First-principles data

a free-standing (011) film of 12 cation layers cut from polar orthorhombic (Pca21) Hf0.5Zr0.5O2, polar axis c, Hf and Zr in alternate planes, with 1 × (F⁻ added on the positive face and O replaced by F on the negative face) per 37 Å² cell
functional: one-shot HSE06 on r²SCAN+rVV10 orbitals and geometries
remark: not checked against measurements; the k-mesh can miss a band edge
ionisation energy (polarization's positive face): 9.03 eV
ionisation energy (polarization's negative face): 6.84 eV
electron affinity (polarization's positive face): 3.86 eV
electron affinity (polarization's negative face): 1.67 eV
calculated band gap (counting any surface states): 5.17 eV

M-phase (P21/c) ZrO2 (011) film with 8 layers of metal ions and vacuum on both sides, with 1 × (O replaced by NH) on each face per 38 Å² cell
functional: one-shot HSE06 on r²SCAN+rVV10 orbitals and geometries
remark: this method missed its lab check; sensitive to the arrangement of H; the k-mesh can miss a band edge
ionisation energy (from the bulk band edge, mean of both faces): 7.06 eV

a free-standing (100) film of 6 cation layers cut from monoclinic (P21/c) HfO2, 2×1 cell, bare
functional: r²SCAN+rVV10
remark: the same calculation in HSE06 missed its lab check; the k-mesh can miss a band edge
ionisation energy (from the bulk band edge, mean of both faces): 7.93 eV